Calculated properties

According to DFT (PBEsol), Zr$_{2}$Hf$_{2}$Si$_{4}$SeS$_{3}$ (I4mm) (remark: doubtful: it includes the strain energy of another functional's geometry) has an energy of mixing from HfZrSi2S2 and HfZrSi2Se2 in the P4mm structure of 11.46 meV/atom.